r2SCAN+rVV10 on r2SCAN geometries run on hydroxylated (001) surface of monoclinic ZrO₂ with 7.5 bridging OH per nm², recoil ejection of OH from the surface, OH launched as a whole along the outward normal, its O having 2 bonds to surface Zr and lying 0.48 Å below the outermost atom, 1.07 nm² surface cell, T = 0 K (remark: not checked against measurements) finished: frozen-fragment dissociation energy for loss of neutral OH = 5.93 eV
r2SCAN on r2SCAN+rVV10 geometries run on fluorinated ZnO(10-10) (wurtzite) with F at 11.9 per nm², C atom (bonded to 2 H, C and S) of intact adsorbed EtSH, adsorbed at an areal density of 0.75/nm² (remark: the surface is metastable, as it has a lower form; a bond of the surface opens) finished: C Bader charge (ground state) = -0.08 e, q_Bader(C) with the core hole (hole charge included) = -1.09 e, gain in QTAIM electron population of the adsorbate due to the core hole (exaggerates the charge transfer) = 0.13
DFT-PBEsol run on MoSi₂ (molybdenum silicide) (space group I4/mmm), Mo randomly substituted for Si, 9% of Si sites or 5.8 defects per 100 total sites, initial magnetic moments parallel (remark: relaxed without spin) finished: density ρ = 6.68 g cm⁻³, relative volume difference from the pristine crystal with the same number of sites (uncertain by 0.5 percentage points or more) = 2.3 %
DFT-r2SCAN run on zinc blende BeO, σij = 0 for all components (remark: not checked against measurements) finished: E − Ewz = 14.2 meV per formula unit
DFT-r2SCAN run on InGaZnO4 (R3m) with La on 6.25% of the Zn sites (7.7×10²⁰ cm⁻³), crystal with Ga and Zn in separate layers, periodic array of neutral dopants, at the undoped r2SCAN lattice, no spin-orbit coupling (remark: the same calculation in HSE06 missed its lab check) finished: conductivity effective mass along c (pristine host, rigid-band model, same electron density) = 0.395 m₀, in-plane (⊥ c) electron optical mass for the rigid-band host at equal carrier concentration = 0.389 m₀
r2SCAN-D4//ωB97X-D3(BJ) run on gas-phase dissociation Ge(hmds)(OH) → Ge(OH) + hmds, hmds: bis(trimethylsilyl)amido (remark: not checked against measurements) finished: bond dissociation energy (BDE) at 0 K = 3.73 eV
ωB97X-D3(BJ) run on intermediate of the gas-phase ligand exchange Cu(hfac)(cod) + BH3 → CuH(cod) + BH2OC(CF3)(CHC(CF3)(O)), singlet, with both the old and the new bonds; cod: 1,5-cyclooctadiene, hfac: hexafluoroacetylacetonate finished: copper–oxygen distance for the bond that the reaction cleaves = 2.05 Å, Mayer bond order for the copper–oxygen bond that undergoes cleavage in the reaction = 0.31, boron–hydrogen distance for the bond that the reaction cleaves = 1.27 Å, Mayer bond order for the boron–hydrogen bond that undergoes cleavage in the reaction = 0.64, Cu-H bond distance (bond that forms during the reaction) = 1.69 Å, Mayer bond order of the Cu–H bond formed in the reaction = 0.34
ωB97M-V/C-PCM//B3LYP-D4 run on HF attack on SiH₃-Br with Si–Br cleavage in water, with 3 extra explicit water molecules and 1 M etchant, via an associative route (remark: this method missed its lab check; no saddle was found, so a constrained structure stands in for it) finished: ΔG of TS2 vs. separated reactants (Si–Br cleavage, 25 °C) = -4.2 kJ/mol
LAK on r2SCAN geometries run on a-InGaO (In:Ga = 1:5), O atom (bonded to 3 Ga; 2.77 Å from the defect) at an O vacancy holding one H (charge +1; as H on metal; the missing O was bonded to 3 Ga; nearest metals Ga at 1.7 Å, Ga at 2.1 Å, Ga at 2.2 Å, Ga at 3.4 Å and Ga at 3.6 Å) (remark: such values missed their lab check; a learned potential made the glass; the structure isn't a minimum in HSE06) finished: ¹⁷O QCC (C_Q) = 4.84 MHz
HSE06 on r2SCAN geometries run on amorphous indium gallium zinc oxide with an atomic ratio of In:Ga:Zn = 2:3:1, O atom (bonded to 2 In and 1 Ga; 3.32 Å from the defect) at an O vacancy (charge +2; the missing O was bonded to 2 In and 1 Ga; nearest metals In at 1.7 Å, Ga at 2.1 Å, In at 2.5 Å, Ga at 2.8 Å and Zn at 3.0 Å) (remark: such values missed their lab check; a learned potential made the glass; includes a lasting rearrangement of the glass) finished: ¹⁷O QCC (C_Q) = 5.26 MHz
PBEsol on HSE06 geometries run on wurtzite AlN (space group P6₃mc), Ta incorporated on the Al sublattice, charge +1, spin 1/2, about Cs symmetry, nucleus: Ta with 5 N at 1.96 to 2.78 Å, part of the defect and with the most spin (remark: transition-metal guests' couplings missed their lab check; much of the isotropic part may be the PAW potential's error; the PAW potential made test molecules' isotropic parts too large; the orbital term is left out, and may be large; the isotropic part lacks core polarization) finished: ¹⁸¹Ta isotropic hyperfine constant a = -206 MHz
r2SCAN+rVV10 run on TaC (100) surface, no adsorbates, etch step CCl4(g) → CCl3 (on 2 Ta) + Cl (on 1 Ta), where the CCl3 is held only through its Cl, with no bond from its C to the surface (CCl4 breaking its C-Cl bond), simulation cell with a 1.29 nm² cross-section parallel to the surface (remark: not checked against measurements; a far lower form of the product probably exists) finished: energy change from the separated reactants to the product = -2.83 eV
DFT-HSE06 run on Cu_i point defect near the SiO₂-on-Si₃N₄ interface, 0.5 Å into the amorphous SiO2 from interface 2, bonded to 2 N + 2 O at charge +2, bonded to 1 N + 1 O + 2 Si at charge -1 (remark: one site in one model; this method missed its lab check) finished: Fermi contact coupling of 63Cu at the atom carrying the most spin, charge state +2 = -320.7 MHz
one-shot HSE06 on r2SCAN+rVV10 orbitals and geometries run on a free-standing (-111) film of 6 cation layers cut from monoclinic (P21/c) ZrO2, bare, doped with 2 Dy for Zr and 1 O vacancy per 44 Å² cell, dopants in the second cation layer (remark: not checked against measurements; includes a move of the O vacancy to the surface) finished: solution energy per Dy from bixbyite-type (C-type) Dy₂O₃, precipitating monoclinic ZrO₂ = 0.162 eV per Dy
DFT-HSE06 run on oxygen vacancy near the interface of silicon (001) with Al₂O₃, lower Si(001)/a-Al₂O₃ interface (interface 2), 6.7 Å into the a-Al₂O₃, site bonded to 3 Al (remark: one site in one model; a lower structure may be missing; this method missed its lab check) finished: defect level (+2/+1) above EV of silicon = 0.78 eV, trap level depth Ec − Et for the +2/+1 transition, relative to Ec of silicon = 0.34 eV, thermodynamic charge-state transition energy (+2/+1) measured from the valence band top of amorphous Al₂O₃ = 3.67 eV, trap level (+2/+1) below EC of a-Al₂O₃ = 1.77 eV
DFT-HSE06 run on diamond (C), substitutional Al paired with a H interstitial defect, μ_tot(q = -1) = 1 μB, μ_tot(q = -2) = 0 μB (remark: the pair isn't bound at some charges; such barriers missed their lab check, and real ones can be far lower) finished: classical electron trapping barrier from configuration-coordinate potential energy curves, defect charge -1 before capture = 0.03 eV, Eb (Marcus), electron capture, q = -1 = 0.04 eV
DFT-r2SCAN run on Pt-Al compound PtAl₂ (space group Fm-3m), fluorite, sheared on the (001) plane in the [110] direction, all other stresses relaxed to zero (remark: past the first instability in r2SCAN) finished: Al–Al distance for the most elongated Al–Al neighbor pair under 10.5% shear strain = 3.101 Å, Al–Al distance for the most elongated Al–Al neighbor pair under 14% shear strain = 3.164 Å, Al–Al distance for the most elongated Al–Al neighbor pair under 17.5% shear strain = 3.234 Å, Al–Al distance for the most elongated Al–Al neighbor pair under 21% shear strain = 3.304 Å, Al–Al distance for the most elongated Al–Al neighbor pair under 24.5% shear strain = 3.372 Å, Al–Al distance for the most elongated Al–Al neighbor pair under 28% shear strain = 3.440 Å
DFT-r2SCAN run on amorphous indium gallium zinc oxide with an atomic ratio of In:Ga:Zn = 2:1:2, H atom (neighbours Zn at 1.54 Å (which has 3 O); nearest O at 2.96 and 2.96 Å) at an O vacancy with one H 2.2 Å away (charge -1; as H on metal; the missing O was bonded to 1 In and 3 Zn; the metals nearest to the vacant site are Zn at 1.5 Å, In at 1.9 Å, Zn at 2.4 Å, Zn at 2.5 Å and Zn at 3.7 Å) (remark: such values missed their lab check, which had only other elements; a learned potential made the glass; metals trap two of the electrons, and in HSE06 such forms are almost never as stable as charge +1) finished: ²H NMR quadrupolar coupling parameter C_Q = 0.070 MHz, EFG tensor asymmetry = 0.01
LAK on r2SCAN geometries run on amorphous Ga2O3, O atom (bonded to 3 Ga; 2.68 Å from the defect) (the higher in coupling of 2 such) at an O vacancy with one H 2.5 Å away (charge -1; as H on metal; the missing O was bonded to 3 Ga; the metals nearest to the vacant site are Ga at 1.1 Å, Ga at 1.6 Å, Ga at 2.5 Å, Ga at 3.1 Å and Ga at 3.4 Å) (remark: such values missed their lab check; a learned potential made the glass; metals trap two of the electrons) finished: ¹⁷O QCC (C_Q) = 5.15 MHz
optB88-vdW//rev-vdW-DF2 run on the reaction CHC* + O* → C2* + OH* on Ir(100) (remark: the same calculation in rev-vdW-DF2 missed its lab check) finished: ETS − EIS, with the reactants adsorbed separately as the initial state = 1.27 eV
r2SCAN on r2SCAN+rVV10 geometries run on Hf₂Si₂O₅N₂ in non-crystalline form, reaction Si-N + HCl → Si-Cl + H-N of one molecule with one Si-N bond, for a single 1.7 Å bond selected for its low transition-state energy, attacked Si coordinated by 3 O and 1 N, leaving N by 2 Si and 2 Hf at 88°, 121° and 142° to that bond (remark: barely checked against measurements; a learned potential made the glass; probably about 0.2 eV too low, to judge by coupled cluster on molecules; the search is unsure in glasses with a metal; the highest of 2 saddles; includes the molecule's move from another atom, where it may react more easily; the attacked bond doesn't fully break) finished: E_act with respect to the molecule's most favorable state next to the bond = 0.55 eV
DD-r2SCAN run on 4H-SiC (space group P63mc), P on C's site next to interstitial C, on the quasi-cubic site of C, net spin 1 μB at charge +2 and 0 μB at charge +1, in a metastable form at charge +1 (remark: the pair isn't bound at some charges; such values missed their lab check) finished: Franck–Condon relaxation energy in charge state +2 after a vertical transition from charge state +1 = 0.61 eV, S (q = +2, from the q = +1 geometry) = 13, ħΩ (charge +2, +2/+1 configuration coordinate) = 42 meV, Franck–Condon relaxation energy in charge state +1 after a vertical transition from charge state +2 = 0.48 eV, S (q = +1, from the q = +2 geometry) = 9.4, ħΩ (charge +1, +2/+1 configuration coordinate) = 45 meV
DFT-PBEsol run on single molybdenum adatom at a close-packed step of Pd(100) (remark: the adatom is metastable, as it's lower once it enters or rearranges the surface) finished: d(Pd)_min at the bottom of the step = 2.39 Å, Bader charge at the step's foot = 0.93 e, absolute value of the Hirshfeld magnetic moment at the step's foot = 0.44 Bohr magnetons
harmonic transition-state theory on optB88-vdW//rev-vdW-DF2 run on SiH₃CH₃(ads) → SiH₂CH₃(ads) + H(ads) on Si-terminated NbSi₂(10-12), N(CH₃)₂-precovered at 3.9 nm⁻², 1.53 nm² of surface per periodic cell (remark: the same calculation in rev-vdW-DF2 missed its lab check on clean surfaces' barriers; the surface itself rearranges; the layer rearranges into a higher form than its reference, and a lower one may exist) finished: 300 °C reverse rate constant per site at unit coverages, log10(k/s⁻¹) = 6.1
r2SCAN + Kubo-Greenwood on PBEsol geometries run on LuSi (lutetium silicide) (space group Cmcm), Si randomly substituted for Lu, 12% of Lu sites, equivalent to 6.2 per 100 total lattice sites, no thermal vibrations, isotropic average (remark: many defects may have changed form on relaxing) finished: residual electrical resistivity = 125 micro-ohm cm, concentration-normalised residual resistivity of the defects = 20 μΩ cm per % of sites
DFT-HSE06 run on La on Si's site in a stack of amorphous HfO2 and amorphous SiO2 between TiN(001) electrodes with 1.7 more O per nm², 9.6 Å from the electrode's outer plane at interface 2 (with the amorphous SiO2) and 1.2 Å from the boundary between the oxides, in the amorphous SiO2, at a site bonded to 4 O, 8.6×10¹³ per cm² (remark: one site in one model; the defect moves or rebonds away from this site; includes a wider rearrangement of the stack; a lone defect's would differ; a hybrid's energy for a metal is a doubtful reference; not checked against measurements) finished: formation energy at the electrode's Fermi level (against double hcp La and Si) = -2.64 eV
RPBE on r2SCAN geometries run on Ru2Al3 (space group I4/mmm), dissolved Ag, rich limits set by the pure elements or spontaneous vacancies, ignoring other compounds (remark: the same calculation in r2SCAN missed its lab check; this route is in doubt) finished: Q (V_Ru mechanism, equilibrium, Ru-rich, from the most stable site) = 5.27 eV, activation energy for Al-vacancy-mediated diffusion at equilibrium under Ru-rich conditions, referenced to the most stable site = 2.55 eV, activation energy for Ru-vacancy-mediated diffusion at equilibrium under Al-rich conditions, referenced to the most stable site = 3.51 eV, Q (V_Al mechanism, equilibrium, Al-rich, from the most stable site) = 6.40 eV
r2SCAN+rVV10 run on CaO (100) surface, no adsorbates, top Ca atom (originally bonded to 5 O) carrying 2 Cl and 1 NH3 (the surface has 2 H on its O atoms), simulation cell with a 1.37 nm² cross-section parallel to the surface (remark: a state may be metastable) finished: atomic charge of Ca from Bader analysis = 1.57 e, total Bader charge of the ligands = -1.66 e, outward displacement of the Ca atom = 0.92 Å, bond length from the Ca atom to its nearest bonded surface atom = 2.27 Å, residual coordination number of the Ca atom to the surface = 3
DFT-HSE06 run on monoclinic HfO₂, Ti incorporated on the Hf sublattice paired with a N interstitial defect, charge +2, spin 1/2, about C1 symmetry, nucleus: Hf with 7 O at 2.03 to 2.43 Å, 3.23 Å from the atom with the most spin (remark: the isotropic part lacks core polarization) finished: ¹⁷⁷Hf Fermi contact hyperfine interaction = 12.8 MHz, ¹⁷⁷Hf dipolar HFC A_dip (A∥ = A_iso + 2A_dip) = 1.31 MHz
RPBE//r2SCAN+rVV10 run on originally adsorbate-free Ge(100) with buckled dimer rows in p(2×2) order, with 4.7 I nm⁻² added by adsorption, reaction HI(g) → I(surface) + 1/2 H2(g), simulation cell with a 1.28 nm² cross-section parallel to the surface (remark: r2SCAN+rVV10 missed its lab check on metals) finished: mean ΔE_rxn from zero up to this coverage = -1.03 eV
DFT-HSE06 run on V_Ga near the interface of SiO₂ with the (1-100) face of GaN, GaN side of interface 2, depth 1.5 Å, 4 N first neighbours (remark: one site in one model; the defect moves or rebonds away from this site) finished: net spin magnetic moment in charge state +4 = 1 Bohr magnetons, shortest N-N distance across the vacancy in charge state +4 = 1.10 Å, maximum Hirshfeld spin moment on a single atom (N), charge state +4 = 0.73 Bohr magnetons
PW6B95-D3(BJ)//ωB97X-D3(BJ) run on the gas-phase ligand exchange WBr5 + BCl3 → WBr4Cl + BBrCl2 (remark: not checked against measurements; strong spin-orbit coupling is left out) finished: ΔH≠ at T = 298 K, doublet spin surface, step 2 of 2, relative to separated reactants = 11.5 kJ/mol